Calculated properties

Q: What does r2SCAN+rVV10 give for a (401) slab of As₂TeS₂ in #12?
A: The surface energy per unit area is 0.2 J m⁻².